Calculated properties

ordered NbMoS₀.₅Se₃.₅ in #156 / rev-vdW-DF2 / density of states within about 0.4 eV of the Fermi energy 0.391 states/eV per atom
Ta₃Mo₂CrN₆ in #156 / GGA-PBE / density of states within about 0.4 eV of the Fermi energy 0.439 states/eV per atom
NiAs in #36 / GGA-PBE / density of states within about 0.4 eV of the Fermi energy 0.582 states/eV per atom
W2Mo2Se3Te5 in Pm, +1.5% uniaxial strain along [010], other dimensions held / rev-vdW-DF2 / density of states within about 0.4 eV of the Fermi energy 0.318 states/eV per atom / energy difference ΔE with respect to the unstrained lattice 2.286 meV atom⁻¹ / uniaxial stress (tension positive) 1.744 GPa
NbTiAl₁₀ in #149 / GGA-PBE / density of states within about 0.4 eV of the Fermi energy 0.618 states/eV per atom
NiCoSi in Pnma / rVV10 (remark: doubtful: the average over energy may be far from the value at the Fermi level itself, and can even change the other way) / density of states within about 0.4 eV of the Fermi energy 0.742 states/eV per atom
inverse trirutile Mn₂TeO₆ in #136, -3% strain along the [110] axis, no transverse cell relaxation / GGA-PBEsol (remark: doubtful) / density of states within about 0.4 eV of the Fermi energy 0.273 states/eV per atom / spin polarization near E_F -17.26 %
TaW2MoS8 in Pmm2, -3% uniaxial strain along [100] / r2SCAN+rVV10 / density of states within about 0.4 eV of the Fermi energy 0.253 states/eV per atom / energy difference ΔE with respect to the unstrained lattice 12.60 meV atom⁻¹ / uniaxial stress (tension positive) -7.424 GPa
AgPb₄Se₄S₄ in #160 / GGA-PBE / density of states within about 0.4 eV of the Fermi energy 0.498 states/eV per atom
W2V2Se3Te5 in P3m1, spins alternating (0001) planes / LAK / density of states within about 0.4 eV of the Fermi energy 0.276 states/eV per atom / highest spin magnetic moment among all atomic sites 1.217 μ_B
TaTi₂VO₈ in #47 / r²SCAN / density of states within about 0.4 eV of the Fermi energy 0.314 states/eV per atom / spin polarization near E_F 69.80 % / highest spin magnetic moment among all atomic sites 1.591 μ_B
InBN2 in P-6m2 / revTPSS / density of states within about 0.4 eV of the Fermi energy 0.294 states/eV per atom
MoP in P63/mmc / GGA-PBEsol / density of states within about 0.4 eV of the Fermi energy 0.442 states/eV per atom
Ag₂CuAl₉ in #123, under biaxial strain of +2.4% in the (001) plane, other dimensions fixed / r²SCAN / density of states within about 0.4 eV of the Fermi energy 0.344 states/eV per atom / average in-plane normal stress (+ tensile, − compressive) 4.829 GPa
Ge₃Ta₅C₅Sn₃ in #156 / LAK / density of states within about 0.4 eV of the Fermi energy 0.469 states/eV per atom
NbZr₃O₈ in #139, 6 GPa / GGA-PBEsol / density of states within about 0.4 eV of the Fermi energy 0.329 states/eV per atom
KCrBi₂O₇ in #5 / PBE+U (remark: doubtful) / density of states within about 0.4 eV of the Fermi energy 0.397 states/eV per atom
CoNi₇SiGe₇ in #8 / r2SCAN+rVV10 (remark: doubtful: the average over energy may be far from the value at the Fermi level itself, and can even change the other way) / density of states within about 0.4 eV of the Fermi energy 0.290 states/eV per atom
Co₂P in #62, under biaxial strain of +2.4% in the (100) plane, other dimensions fixed / GGA-PBEsol (remark: doubtful) / density of states within about 0.4 eV of the Fermi energy 0.966 states/eV per atom
WSiC₂ in #156 / r²SCAN / density of states within about 0.4 eV of the Fermi energy 0.342 states/eV per atom
ordered Hf₀.₅Zr₀.₅MoO₄ in #21 / GGA-PBE / density of states within about 0.4 eV of the Fermi energy 0.342 states/eV per atom / spin polarization near E_F 73.63 % / highest spin magnetic moment among all atomic sites 1.412 μ_B
Ta8C5 in R-3m / PBEsol+SOC / density of states within about 0.4 eV of the Fermi energy 0.417 states/eV per atom
Hf3TaSe7Te in P3m1, +1.5% uniaxial strain along [0001] / rVV10 / density of states within about 0.4 eV of the Fermi energy 0.287 states/eV per atom / energy difference ΔE with respect to the unstrained lattice 0.690 meV atom⁻¹ / uniaxial stress (tension positive) 0.575 GPa
LiV₂O₄ in #227 / GGA-PBEsol / density of states within about 0.4 eV of the Fermi energy 0.649 states/eV per atom / spin polarization near E_F 63.23 % / highest spin magnetic moment among all atomic sites 0.952 μ_B
WMo₂ReS₈ in #25, +1.5% axial strain in the [001] direction / optB88-vdW / density of states within about 0.4 eV of the Fermi energy 0.244 states/eV per atom / energy difference ΔE with respect to the unstrained lattice 2.159 meV atom⁻¹ / uniaxial stress (tension positive) 2.468 GPa
CdCo₂O₃ in #12, under biaxial strain of +2% in the (001) plane / GGA-PBE / density of states within about 0.4 eV of the Fermi energy 0.592 states/eV per atom / highest spin magnetic moment among all atomic sites 2.362 μ_B / energy difference ΔE with respect to the unstrained lattice 5.453 meV atom⁻¹ / average in-plane normal stress (+ tensile, − compressive) 4.506 GPa
MnIr₂NiAl₄ in #65, constrained to the MnCo₂NiAl₄ lattice / GGA-PBE / density of states within about 0.4 eV of the Fermi energy 0.397 states/eV per atom / spin polarization near E_F -29.67 % / highest spin magnetic moment among all atomic sites 0.998 μ_B
Au₂AgIn in #187, 0.5 GPa / LDA / density of states within about 0.4 eV of the Fermi energy 0.315 states/eV per atom
VW₂CN₂ in #156, 2 GPa / SCAN / density of states within about 0.4 eV of the Fermi energy 0.525 states/eV per atom
IrCu3Al8 in C222, +2% biaxial strain in the (001) plane / PW91 / density of states within about 0.4 eV of the Fermi energy 0.404 states/eV per atom
cobalt pentlandite (Co₉S₈), -1% axial strain in the [001] direction / LAK / density of states within about 0.4 eV of the Fermi energy 0.424 states/eV per atom
NbSeTe in #156, under biaxial strain of +0.75% in the (0001) plane / optB86b-vdW (remark: doubtful) / density of states within about 0.4 eV of the Fermi energy 0.754 states/eV per atom